First-principles data

Pbcn-phase HfO₂ with Eu substituting 6.25% of the cations, compensated by O vacancies at 1.56% of O sites, stress-free, one quasi-random Hf30Eu2O63 cell; r²SCAN+rVV10; V per cation: 36.38 Å^3
bare (111)-oriented palladium surface, O atom (bonded to H and C, and to Pd of the surface) of intact adsorbed EtOH, coverage 0.95 per nm²; RPBE ΔSCF on r²SCAN+rVV10 geometries; O 1s binding energy (referenced to the Fermi level, calibrated to one measured line): 532.32 eV
atomic H on Si-precovered Rh(211) (3.7 Si/nm²), 1.07 nm² cell; optB88-vdW//rev-vdW-DF2 (remark: the same calculation in rev-vdW-DF2 missed its lab check on clean surfaces); energy of formation from H₂(g): -0.53 eV; change in E_ads with respect to the pristine surface (positive = less strongly bound): -0.01 eV
alpha-Al₂O₃, complex formed by a chlorine substitutional on oxygen and a hafnium substitutional on aluminum, charge +1, spin 1/2, about C1 symmetry, nucleus: Al with 6 O at 1.84 to 2.00 Å, 3.48 Å from the atom with the most spin; PBEsol on HSE06 geometries; aluminum-27 nuclear quadrupole coupling eQV_zz/h: -4.51 MHz; Voronoi atomic spin population ρ: 0.006 electrons
monoclinic ZrO₂ (space group P2₁/c), complex formed by a magnesium substitutional on zirconium and an yttrium substitutional on zirconium, charge 0, spin 1/2, about C1 symmetry, nucleus: Zr with 7 O at 2.11 to 2.28 Å, 3.12 Å from the atom with the most spin; r²SCAN on HSE06 geometries (remark: the isotropic part lacks core polarization; in a test radical the isotropic part was over 25% off the all-electron value); b(⁹¹Zr) (axial hf coupling, A∥ = a + 2b): -0.44 MHz
non-crystalline In–Ga–Zn oxide with [In]:[Ga]:[Zn] = 1:3:6, Ga atom (bonded to 4 O; 2.44 Å from the defect) at interstitial H (charge +1; as a hydroxyl; nearest metals Ga at 2.4 Å, Ga at 2.5 Å, Zn at 2.8 Å, In at 3.4 Å and Zn at 3.5 Å); LAK on r²SCAN geometries (remark: such values missed their lab check; a learned potential made the glass); nuclear quadrupole coupling constant C_Q of ⁷¹Ga: 20.7 MHz
antiparallel bilayer of GaSe-type AlSe on GaSe in AbbA BaaB stacking, sites lettered from the bottom, anions in capitals, strained to a common lattice; rev-vdW-DF2 (remark: not checked against measurements); absolute VBM position (referenced to the vacuum above): -5.719 eV; E_CBM − E_vac (top side): -4.075 eV
HfZrO₄ (space group Pc), complex formed by a lanthanum substitutional on hafnium and a missing oxygen atom, polar orthorhombic phase, Hf and Zr in alternate (001) planes, charge 0, spin 1/2, on the O site with 2 Hf and 1 Zr at a mean 2.11 Å, about C1 symmetry, nucleus: O with 2 Hf at 2.03 to 2.24 Å and 1 Zr at 2.15 Å, 4.02 Å from the atom with the most spin; r²SCAN on HSE06 geometries (remark: in a test radical the isotropic part was over 25% off the all-electron value); ¹⁷O hyperfine coupling (Axx + Ayy + Azz)/3: -8.65 MHz; A_dip(¹⁷O) (A∥ = A_iso + 2A_dip): -2.26 MHz
β-Si₃N₄, complex formed by a carbon substitutional on nitrogen and hydrogen at an interstitial site, on the N site with 3 Si neighbours at a mean 1.74 Å, net spin 1 μB at charge -1 and 0 μB at charge -2, in a metastable form at charge -1; r2SCAN (remark: one charge is never the lowest (negative U); the pair isn't bound at some charges; such energies were too low in their lab check); vertical electron photoionization energy of the defect in charge state -2: 3.77 eV; Eem for hole capture at q = -2 (vertical, if radiative): 1.22 eV
a-In-Zn-O (cation ratio In:Zn = 2:1), In atom (bonded to 6 O; 3.79 Å from the defect) at an O vacancy holding one H (charge +1; as H on metal; the missing O was bonded to 4 In; nearest metals In at 1.9 Å, In at 2.1 Å, In at 2.4 Å, In at 2.6 Å and In at 3.3 Å); r2SCAN (remark: not checked against measurements; a learned potential made the glass; without the cell's charged background, about 0.2 eV higher per unit of positive charge; with the core hole its sign may differ); initial-state In 1s core-level binding energy shift relative to the In average in the defect-free film: 0.06 eV; In 1s binding energy shift without final-state effects, relative to the same atom in the absence of the defect: 0.04 eV
cassiterite (SnO₂), manganese substitutional on tin, charge 0, spin 3/2, about D2h symmetry; HSE06; net spin magnetization summed over all Mn sites: 3.06 electrons; net spin magnetization summed over all O sites: -0.09 electrons; net spin magnetization summed over all Sn sites: 0.03 electrons
amorphous HfO2 with 6.7 OH per nm², C atom (in C5HF6O2; bonded to 3 F and C; one of 2 alike) of reacted hexafluoroacetylacetone (enol) (split into C5HF6O2 (on Hf) and H (on O)), coverage 0.84 per nm²; HSE06 ΔSCF on r²SCAN+rVV10 geometries (remark: not checked against measurements; one small patch, and a learned potential made the glass; other products may be lower); C 1s BE shift relative to the free Hhfac molecule (C bonded to 3 F and C), 2-atom average: -2.00 eV
AlN, complex formed by a boron substitutional on aluminum and a zirconium substitutional on aluminum, charge -1, spin 1, about Cs symmetry, nucleus: Al with 4 N at 1.87 to 1.90 Å, 5.39 Å from the atom with the most spin, mean of 2 alike; r²SCAN on HSE06 geometries (remark: sensitive to the k-mesh; the isotropic part lacks core polarization); isotropic component of the aluminum-27 hyperfine interaction: 10.5 MHz; ²⁷Al anisotropic hyperfine constant b (A∥ = a + 2b): 0.69 MHz
clean (0001)-oriented cobalt surface, recoil ejection of Co from the surface, kick along the outward normal to the Co atom, which has 9 Co-Co bonds to the surface and is outermost, 0.63 nm² cell at 0 K; r²SCAN+rVV10 on r²SCAN geometries (remark: the same calculation in r2SCAN missed its lab check on differences between elements' cohesive energies); rigid dissociation energy for loss of neutral Co (no atoms relaxed): 6.25 eV
diamond(111), with one H on each top C atom, after adsorbing 1.1 HF per nm², 0.88 nm² cell; r²SCAN+rVV10 (remark: a rebuilt layer, which a real surface needn't reach; this coverage is unstable against its neighbours, or a lower structure was missed); mean Bader charge per added fluorine atom bonded to 1 C: -0.67 e; mean F-C bond length for added F bonded to 1 C: 1.448 Å
clean 2×2 adatom–rest-atom reconstructed Si(111), etch step CH3Cl(g) → CH3 (on 1 Si) + Cl (on 1 Si) (CH3Cl breaking its C-Cl bond), 1.54 nm² cell; RPBE//r²SCAN+rVV10 (remark: not checked against measurements); activation energy from the adsorbed state: 0.41 eV; ETS relative to the separated reactants: 0.54 eV; barrier height for the reverse reaction: 3.30 eV; max_(i<j) (Ej − Ei) along the reaction path: 0.54 eV
a-In-Ga-O (cation ratio In:Ga = 2:1), In atom (bonded to 5 O; to 6 O without the defect; 2.68 Å from the defect) at an O vacancy (charge +2; the missing O was bonded to 4 In; nearest metals In at 2.1 Å, In at 2.2 Å, In at 2.4 Å, In at 2.7 Å and In at 3.2 Å); HSE06 on r²SCAN geometries (remark: such values missed their lab check, which had only other elements; a learned potential made the glass; the sign means little, as η is near 1); C_Q(¹¹⁵In): -225 MHz
a-Ga-Zn-O (cation ratio Ga:Zn = 1:2), O atom (bonded to 1 Ga and 3 Zn; 3.32 Å from the defect) at interstitial H (charge -1; as a hydroxyl; nearest metals Zn at 2.5 Å, Ga at 2.5 Å, Zn at 2.6 Å, Zn at 2.7 Å and Zn at 3.0 Å); LAK on r²SCAN geometries (remark: such values missed their lab check; a learned potential made the glass; metals trap two of the electrons, and in HSE06 such forms are almost never as stable as charge +1; includes a lasting rearrangement of the glass); electric quadrupole coupling constant C_Q of the O-17 nucleus: -2.79 MHz
diffusion of the pair of substitutional Cl and a vacancy on Al sites along the Σ5 (310)[001] symmetric tilt grain boundary in θ-CuAl2; RPBE (remark: not checked against measurements); migration barrier Em, [001] direction: 1.26 eV
ZnSe, iodine substitutional on selenium; HSE06 + a hydrogenic model with r²SCAN's band mass (remark: the host's gap may be too narrow; this method missed its lab check); charge-state transition level (+1/0) referenced to the VBM: 2.40 eV; charge-state transition level (+1/0) under the CBM: 0.02 eV
monoclinic Ga₂O₃, tungsten substitutional on gallium, charge +1, spin 1, on the Ga site with 6 O at a mean 2.00 Å, about C1 symmetry, nucleus: Ga with 4 O at 1.83 to 1.85 Å, 3.38 Å from the atom with the most spin; r²SCAN on HSE06 geometries; CQ(⁶⁹Ga): 15.2 MHz; Voronoi atomic spin population ρ: 0.007 electrons
clean Si₀.₅Ge₀.₅(100)-p(2×2) with buckled dimers, surface Si atom (bonded to 3 Ge, and to F of the adsorbate; 0.5 Å below the adsorbate-free surface's top heavy atom) beside reacted SiF4 (split into F3Si (on Ge) and F (on Si)), coverage 0.82 per nm²; r²SCAN+rVV10 (remark: one random arrangement of the alloy; other products may be lower); length of the shortest silicon–germanium bond: 2.40 Å; maximum Si–Ge bond length: 2.45 Å; Si–F bond length to the adsorbate: 1.61 Å
reactant complex of the gas-phase insertion WH2Cp2 + SiHCl → WH(SiH2Cl)Cp2, singlet; ωB97M-V//ωB97X-D3(BJ) (remark: not checked against measurements); relative enthalpy at 298 K (vs. separated reactants): -82.4 kJ mol⁻¹
Ti adatom on Zr(0001); PBEsol (remark: the same calculation in r2SCAN+rVV10 missed its lab check on barriers); lowest-barrier direction's hop activation energy: 0.055 eV
a-Zn₂SiO₄, reaction Zn-O + CH3OH → Zn-OCH3 + H-O of one molecule with one Zn-O bond, at one 2.01 Å bond picked as typical, with the attacked Zn bonded to 4 O, and the leaving O to 1 Si and 3 Zn at angles of 95°, 123° and 135° to the bond; transition-state theory on r²SCAN+rVV10 (remark: not checked against measurements; a learned potential made the glass; other bonds change too; may be several orders of magnitude too high; the search is unsure in glasses with a metal; includes the molecule's move from another atom, where it may react more easily; no tunnelling or back reaction); log10 of the first-order rate constant in s⁻¹ at 25 °C for a molecule adjacent to the bond: -14.6
amorphous In-Ga-Zn oxide (In:Ga:Zn = 3:1:1), O atom (bonded to 1 In, 1 Ga and 1 Zn; 3.07 Å from the defect) at an O vacancy (charge 0; the missing O was bonded to 2 In and 1 Ga; nearest metals In at 1.6 Å, Ga at 1.7 Å, In at 2.2 Å, In at 3.1 Å and Zn at 3.5 Å); HSE06 on r²SCAN geometries (remark: such values missed their lab check; a learned potential made the glass; the sign means little, as η is near 1); electric quadrupole coupling constant C_Q of the O-17 nucleus: 4.30 MHz
reaction Ir(EtCp)(chd)* + H* → Ir(chd)* + EtCpH* on Ir(100), EtCpH: 1-ethylcyclopentadiene, chd: 1,3-cyclohexadiene; harmonic transition-state theory on rev-vdW-DF2 (remark: this method missed its lab check on barriers; an adsorbed state has a lower form, perhaps behind a barrier; only an estimate, as no saddle converged); log10 k_fwd (s⁻¹ per site, unit coverages) at 200 °C: 11.3; log10 k_fwd (s⁻¹ per site, unit coverages) at 300 °C: 11.4; log10 k_fwd (s⁻¹ per site, unit coverages) at 400 °C: 11.4
6-atom Zn cluster on the bare RuO₂(110) surface, unreacted with the surface; RPBE (remark: the same calculation in r2SCAN+rVV10 missed its lab check; the slab's magnetism may be an artefact); E(heaped or upright) − E(flat-lying): 0.10 eV
non-crystalline In–Ga–Zn oxide with [In]:[Ga]:[Zn] = 3:2:1, Zn atom (neighbours O at 1.85, 1.92 and 1.94 Å; nearest metal Ga at 2.90 Å; 2.46 Å from the defect) at an O vacancy (charge +2; the missing O was bonded to 3 In and 1 Zn; nearest metals In at 2.3 Å, In at 2.3 Å, Zn at 2.5 Å, In at 2.5 Å and Ga at 3.4 Å); r2SCAN (remark: not checked against measurements; a learned potential made the glass; includes a lasting rearrangement of the glass; without the cell's charged background, about 0.2 eV higher per unit of positive charge; with the core hole its sign may differ); initial-state Zn 1s core-level binding energy shift relative to the Zn average in the defect-free film: 0.68 eV; Zn 1s binding energy shift without final-state effects, relative to the same atom in the absence of the defect: 0.53 eV
c-BAs, complex formed by antisite arsenic on the boron sublattice and antisite arsenic on the boron sublattice, in its lowest form at each charge; DD-r²SCAN (remark: not checked against measurements); charge-state transition level (+1/0) referenced to the VBM: 1.01 eV; pressure coefficient of the (+1/0) charge transition level with respect to the valence band edge: -2 meV/GPa; d[EC − ε(+1/0)]/dP: -5 meV/GPa
Ge₃N₄ (space group P6₃/m), β-Si3N4-type structure, in tension along [0001], other stresses relaxed; r2SCAN; volumetric strain at a tensile strain of 1%: 0.6 %; volumetric strain at a tensile strain of 2.5%: 1.5 %; volumetric strain at a tensile strain of 5%: 3.0 %; volumetric strain at a tensile strain of 7.5%: 4.3 %; volumetric strain at a tensile strain of 10%: 5.5 %; volumetric strain at a tensile strain of 12.5%: 6.8 %
amorphous In-Ga-Zn oxide (In:Ga:Zn = 10:1:1), In atom (bonded to 6 O at 2.09 to 2.40 Å) (the higher in coupling of 2 such), defect-free, quenched sample 6; LAK on r²SCAN geometries (remark: such values missed their lab check, which had only other elements; a learned potential made the glass); C_Q(¹¹⁵In): 259 MHz